Calculated properties

Li2NdReN4 in Pmn21 was studied in r2SCAN shifted to the HSE06 gap (remark: 4f levels left out), where its E_onset (direct absorption, α = 1/μm) equals 3.27 eV, its computed onset–gap separation (E_onset − E_gap) equals 0.04 eV, its E_onset (direct absorption, α = 10/μm) equals 3.53 eV, its α_direct at λ = 589 nm equals 0.00 per μm and its photovoltaic efficiency limit of a 0.5 μm film from direct optical transitions equals 2.4 %.
Within r2SCAN shifted to the HSE06 gap, ZnTiO3 (zinc metatitanate) in Cmc21 is found to have an E_onset (direct absorption, α = 1/μm) of 4.16 eV, a computed onset–gap separation (E_onset − E_gap) of 0.09 eV, an E_onset (direct absorption, α = 10/μm) of 4.62 eV, an α_direct at λ = 589 nm of 0.00 per μm and a photovoltaic efficiency limit of a 0.5 μm film from direct optical transitions of 0.0 %.
ordered Cs1.5K0.5AgH3 in P-3m1 was studied in r2SCAN+rVV10 shifted to the HSE06 gap, where its E_onset (direct absorption, α = 1/μm) equals 3.44 eV, its computed onset–gap separation (E_onset − E_gap) equals 0.35 eV, its E_onset (direct absorption, α = 10/μm) equals 3.74 eV, its α_direct at λ = 589 nm equals 0.00 per μm and its photovoltaic efficiency limit of a 0.5 μm film from direct optical transitions equals 1.3 %.
Ba2Cu3F10 in C2/m was studied in r2SCAN shifted to the HSE06 gap, where its E_onset (direct absorption, α = 1/μm) equals 3.69 eV, its computed onset–gap separation (E_onset − E_gap) equals 0.14 eV, its E_onset (direct absorption, α = 10/μm) equals 3.74 eV, its α_direct at λ = 589 nm equals 0.00 per μm and its photovoltaic efficiency limit of a 0.5 μm film from direct optical transitions equals 0.6 %.
Cd(NH3)2B6O10N2H6 in Fdd2 was studied in r2SCAN+rVV10 shifted to the HSE06 gap, where its E_onset (direct absorption, α = 1/μm) equals 6.91 eV, its computed onset–gap separation (E_onset − E_gap) equals 0.76 eV, its E_onset (direct absorption, α = 10/μm) equals 7.64 eV, its α_direct at λ = 589 nm equals 0.00 per μm and its photovoltaic efficiency limit of a 0.5 μm film from direct optical transitions equals 0.0 %.
Within r2SCAN+rVV10 shifted to the HSE06 gap, C14H12CdN4O5S2 in C2/c is found to have an E_onset (direct absorption, α = 1/μm) of 3.35 eV, a computed onset–gap separation (E_onset − E_gap) of 0.03 eV, an E_onset (direct absorption, α = 10/μm) of 4.78 eV, an α_direct at λ = 589 nm of 0.00 per μm and a photovoltaic efficiency limit of a 0.5 μm film from direct optical transitions of 1.7 %.
NaUICl4 in C2/m was studied in r2SCAN+U shifted to the HSE06 gap, where its E_onset (direct absorption, α = 1/μm) equals 3.29 eV, its computed onset–gap separation (E_onset − E_gap) equals 0.28 eV, its E_onset (direct absorption, α = 10/μm) equals 4.81 eV, its α_direct at λ = 589 nm equals 0.00 per μm and its photovoltaic efficiency limit of a 0.5 μm film from direct optical transitions equals 2.0 %.
Within r2SCAN shifted to the HSE06 gap, CsH5P2O6 in C2/c is found to have an E_onset (direct absorption, α = 1/μm) of 8.38 eV, a computed onset–gap separation (E_onset − E_gap) of 0.16 eV, an E_onset (direct absorption, α = 10/μm) of 8.70 eV, an α_direct at λ = 589 nm of 0.00 per μm and a photovoltaic efficiency limit of a 0.5 μm film from direct optical transitions of 0.0 %.
Fr4BrCl3 in Cmmm was studied in r2SCAN+rVV10 shifted to the HSE06 gap, where its E_onset (direct absorption, α = 1/μm) equals 5.49 eV, its computed onset–gap separation (E_onset − E_gap) equals 0.21 eV, its E_onset (direct absorption, α = 10/μm) equals 6.28 eV, its α_direct at λ = 589 nm equals 0.00 per μm and its photovoltaic efficiency limit of a 0.5 μm film from direct optical transitions equals 0.0 %.
Within r2SCAN shifted to the HSE06 gap, Na4MgTeO6 in C2 is found to have an E_onset (direct absorption, α = 1/μm) of 4.98 eV, a computed onset–gap separation (E_onset − E_gap) of 0.38 eV, an E_onset (direct absorption, α = 10/μm) of 5.41 eV, an α_direct at λ = 589 nm of 0.00 per μm and a photovoltaic efficiency limit of a 0.5 μm film from direct optical transitions of 0.0 %.
Within r2SCAN+U+rVV10 shifted to the HSE06 gap, NaCrCl4 in C2/c is found to have an E_onset (direct absorption, α = 1/μm) of 3.85 eV, a computed onset–gap separation (E_onset − E_gap) of 0.17 eV, an E_onset (direct absorption, α = 10/μm) of 4.25 eV, an α_direct at λ = 589 nm of 0.00 per μm and a photovoltaic efficiency limit of a 0.5 μm film from direct optical transitions of 0.2 %.
Within r2SCAN+rVV10 shifted to the HSE06 gap, Tl2(SeO3)3 in P21/c is found to have an E_onset (direct absorption, α = 1/μm) of 3.81 eV, a computed onset–gap separation (E_onset − E_gap) of 0.10 eV, an E_onset (direct absorption, α = 10/μm) of 3.99 eV, an α_direct at λ = 589 nm of 0.00 per μm and a photovoltaic efficiency limit of a 0.5 μm film from direct optical transitions of 0.3 %.
Within r2SCAN+rVV10 shifted to the HSE06 gap, K3LuCl6 in R-3 is found to have an E_onset (direct absorption, α = 1/μm) of 6.82 eV, a computed onset–gap separation (E_onset − E_gap) of 0.15 eV, an E_onset (direct absorption, α = 10/μm) of 7.20 eV, an α_direct at λ = 589 nm of 0.00 per μm and a photovoltaic efficiency limit of a 0.5 μm film from direct optical transitions of 0.0 %.
C14H18Cl2N6O6 in P-1 was studied in r2SCAN+rVV10 shifted to the HSE06 gap, where its E_onset (direct absorption, α = 1/μm) equals 4.45 eV, its computed onset–gap separation (E_onset − E_gap) equals 0.07 eV, its E_onset (direct absorption, α = 10/μm) equals 4.64 eV, its α_direct at λ = 589 nm equals 0.00 per μm and its photovoltaic efficiency limit of a 0.5 μm film from direct optical transitions equals 0.0 %.
SrCaMgBr6 in P-31c was studied in r2SCAN+rVV10 shifted to the HSE06 gap, where its E_onset (direct absorption, α = 1/μm) equals 5.70 eV, its computed onset–gap separation (E_onset − E_gap) equals 0.15 eV, its E_onset (direct absorption, α = 10/μm) equals 6.20 eV, its α_direct at λ = 589 nm equals 0.00 per μm and its photovoltaic efficiency limit of a 0.5 μm film from direct optical transitions equals 0.0 %.
C14H21NO in P21 was studied in r2SCAN+rVV10 shifted to the HSE06 gap, where its E_onset (direct absorption, α = 1/μm) equals 3.83 eV, its computed onset–gap separation (E_onset − E_gap) equals 0.01 eV, its E_onset (direct absorption, α = 10/μm) equals 5.04 eV, its α_direct at λ = 589 nm equals 0.00 per μm and its photovoltaic efficiency limit of a 0.5 μm film from direct optical transitions equals 0.2 %.
Within r2SCAN+rVV10 shifted to the HSE06 gap, ErHBr2 in R3m (remark: 4f levels left out) is found to have an E_onset (direct absorption, α = 1/μm) of 4.84 eV, a computed onset–gap separation (E_onset − E_gap) of 0.18 eV, an E_onset (direct absorption, α = 10/μm) of 4.99 eV, an α_direct at λ = 589 nm of 0.00 per μm and a photovoltaic efficiency limit of a 0.5 μm film from direct optical transitions of 0.0 %.
GdScO3 (gadolinium scandate) in R-3c was studied in r2SCAN shifted to the HSE06 gap, where its E_onset (direct absorption, α = 1/μm) equals 5.63 eV, its computed onset–gap separation (E_onset − E_gap) equals 0.16 eV, its E_onset (direct absorption, α = 10/μm) equals 5.83 eV, its α_direct at λ = 589 nm equals 0.00 per μm and its photovoltaic efficiency limit of a 0.5 μm film from direct optical transitions equals 0.0 %.
C10H5BrO3 in P-1 was studied in r2SCAN+rVV10 shifted to the HSE06 gap, where its E_onset (direct absorption, α = 1/μm) equals 3.57 eV, its computed onset–gap separation (E_onset − E_gap) equals 0.06 eV, its E_onset (direct absorption, α = 10/μm) equals 3.62 eV, its α_direct at λ = 589 nm equals 0.00 per μm and its photovoltaic efficiency limit of a 0.5 μm film from direct optical transitions equals 1.0 %.
RbKBeI4 in P21/m was studied in r2SCAN+rVV10 shifted to the HSE06 gap, where its E_onset (direct absorption, α = 1/μm) equals 5.13 eV, its computed onset–gap separation (E_onset − E_gap) equals 0.18 eV, its E_onset (direct absorption, α = 10/μm) equals 5.67 eV, its α_direct at λ = 589 nm equals 0.00 per μm and its photovoltaic efficiency limit of a 0.5 μm film from direct optical transitions equals 0.0 %.
Within r2SCAN+U shifted to the HSE06 gap, Ba3Fe(BO3)3 in R-3 is found to have an E_onset (direct absorption, α = 1/μm) of 3.74 eV, a computed onset–gap separation (E_onset − E_gap) of 0.02 eV, an E_onset (direct absorption, α = 10/μm) of 4.17 eV, an α_direct at λ = 589 nm of 0.00 per μm and a photovoltaic efficiency limit of a 0.5 μm film from direct optical transitions of 0.4 %.
SrHfO3 (strontium hafnate) in P4mm was studied in r2SCAN shifted to the HSE06 gap, where its E_onset (direct absorption, α = 1/μm) equals 5.70 eV, its computed onset–gap separation (E_onset − E_gap) equals 0.34 eV, its E_onset (direct absorption, α = 10/μm) equals 6.34 eV, its α_direct at λ = 589 nm equals 0.00 per μm and its photovoltaic efficiency limit of a 0.5 μm film from direct optical transitions equals 0.0 %.
SnWF5 in C2/c was studied in r2SCAN+U shifted to the HSE06 gap, where its E_onset (direct absorption, α = 1/μm) equals 3.43 eV, its computed onset–gap separation (E_onset − E_gap) equals 0.60 eV, its E_onset (direct absorption, α = 10/μm) equals 4.59 eV, its α_direct at λ = 589 nm equals 0.00 per μm and its photovoltaic efficiency limit of a 0.5 μm film from direct optical transitions equals 1.9 %.
PdPO4·H2O in C2/c was studied in r2SCAN shifted to the HSE06 gap, where its E_onset (direct absorption, α = 1/μm) equals 2.88 eV, its computed onset–gap separation (E_onset − E_gap) equals 0.12 eV, its E_onset (direct absorption, α = 10/μm) equals 2.92 eV, its α_direct at λ = 589 nm equals 0.00 per μm and its photovoltaic efficiency limit of a 0.5 μm film from direct optical transitions equals 6.0 %.
guanine (C5H5N5O) in P21/c was studied in r2SCAN+rVV10 shifted to the HSE06 gap, where its E_onset (direct absorption, α = 1/μm) equals 3.92 eV, its computed onset–gap separation (E_onset − E_gap) equals 0.00 eV, its E_onset (direct absorption, α = 10/μm) equals 4.10 eV, its α_direct at λ = 589 nm equals 0.00 per μm and its photovoltaic efficiency limit of a 0.5 μm film from direct optical transitions equals 0.1 %.
Within r2SCAN shifted to the HSE06 gap, Sr5(AsO4)3Cl apatite is found to have an E_onset (direct absorption, α = 1/μm) of 6.33 eV, a computed onset–gap separation (E_onset − E_gap) of 0.38 eV, an E_onset (direct absorption, α = 10/μm) of 6.97 eV, an α_direct at λ = 589 nm of 0.00 per μm and a photovoltaic efficiency limit of a 0.5 μm film from direct optical transitions of 0.0 %.
Within r2SCAN+rVV10 shifted to the HSE06 gap, Cs2Na2NpS4 in C2/m is found to have an E_onset (direct absorption, α = 1/μm) of 3.19 eV, a computed onset–gap separation (E_onset − E_gap) of 0.52 eV, an E_onset (direct absorption, α = 10/μm) of 3.37 eV, an α_direct at λ = 589 nm of 0.00 per μm and a photovoltaic efficiency limit of a 0.5 μm film from direct optical transitions of 4.1 %.
Within r2SCAN shifted to the HSE06 gap, TlNpF5 in Immm is found to have an E_onset (direct absorption, α = 1/μm) of 4.67 eV, a computed onset–gap separation (E_onset − E_gap) of 0.65 eV, an E_onset (direct absorption, α = 10/μm) of 6.39 eV, an α_direct at λ = 589 nm of 0.00 per μm and a photovoltaic efficiency limit of a 0.5 μm film from direct optical transitions of 0.0 %.
Na3NbOF6 in P212121 was studied in r2SCAN shifted to the HSE06 gap, where its E_onset (direct absorption, α = 1/μm) equals 7.23 eV, its computed onset–gap separation (E_onset − E_gap) equals 0.01 eV, its E_onset (direct absorption, α = 10/μm) equals 7.23 eV, its α_direct at λ = 589 nm equals 0.00 per μm and its photovoltaic efficiency limit of a 0.5 μm film from direct optical transitions equals 0.0 %.
Na4BiSc3S8 in R-3m was studied in r2SCAN shifted to the HSE06 gap, where its E_onset (direct absorption, α = 1/μm) equals 3.17 eV, its computed onset–gap separation (E_onset − E_gap) equals 0.57 eV, its E_onset (direct absorption, α = 10/μm) equals 3.40 eV, its α_direct at λ = 589 nm equals 0.00 per μm and its photovoltaic efficiency limit of a 0.5 μm film from direct optical transitions equals 2.5 %.
Within r2SCAN+rVV10 shifted to the HSE06 gap, C8H19AlCl2N2 in P21 is found to have an E_onset (direct absorption, α = 1/μm) of 5.68 eV, a computed onset–gap separation (E_onset − E_gap) of 0.29 eV, an E_onset (direct absorption, α = 10/μm) of 7.94 eV, an α_direct at λ = 589 nm of 0.00 per μm and a photovoltaic efficiency limit of a 0.5 μm film from direct optical transitions of 0.0 %.
Li2SrSnS4 in I-42m was studied in r2SCAN shifted to the HSE06 gap, where its E_onset (direct absorption, α = 1/μm) equals 4.12 eV, its computed onset–gap separation (E_onset − E_gap) equals 0.49 eV, its E_onset (direct absorption, α = 10/μm) equals 4.29 eV, its α_direct at λ = 589 nm equals 0.00 per μm and its photovoltaic efficiency limit of a 0.5 μm film from direct optical transitions equals 0.0 %.